DFT results

At the DD-RSH-CAM, as a correction to r2SCAN+rVV10 level, a (0001) slab of trigonal InSiS3 [No. 162] shows an IP (DD-RSH-CAM) of 6.91 eV and an EA (DD-RSH-CAM) of 4.44 eV. According to DD-RSH-CAM, as a correction to r2SCAN+rVV10, the (110) surface of MgTe [F-43m] has an IP (DD-RSH-CAM) of 6.73 eV and an EA (DD-RSH-CAM) of 2.64 eV. At the DD-RSH-CAM, as a correction to r2SCAN level, a (001) slab of tetragonal In2Ba3O6 [No. 139] (against: water) shows an IP (DD-RSH-CAM) of 5.63 eV and an EA (DD-RSH-CAM) of 2.48 eV.